Computed values

## a shorted capacitor of wurtzite Zn0.67Mg0.33O (0001) between Cu(111) electrodes, 8 cation planes thick, ordered alloy with zigzag chains of the rarer cation, fcc Cu strained to fit the film, abrupt single-domain model
r²SCAN+rVV10 results
remark: not checked against measurements
lower principal strain of the electrode to fit the film (positive if tensile): -3.8 %
higher principal strain of the electrode to fit the film (positive if tensile): -3.7 %

## a shorted capacitor of polar (Pca21) HfO2 (001) between Cr(110) electrodes, 8 cation planes thick, bcc Cr strained to fit the film, abrupt single-domain model, polarization counted from cubic fluorite
r²SCAN+rVV10 results
remark: not checked against measurements
lower principal strain of the electrode to fit the film (positive if tensile): -1.9 %
higher principal strain of the electrode to fit the film (positive if tensile): 5.4 %